First-principles data

r²SCAN+rVV10 predicts that Sr,Ta co-doped antipolar orthorhombic Pbca Hf0.5Zr0.5O2 with 6.25% Sr and 12.5% Ta on the cation sites (fully relaxed, single Hf13Zr13Ta4Sr2O64 SQS) has an effective coordination number of Sr of 6.8, a mean bond length of Sr of 2.391 Å, an effective coordination number of O of 3.3 and a mean bond length of O of 2.127 Å.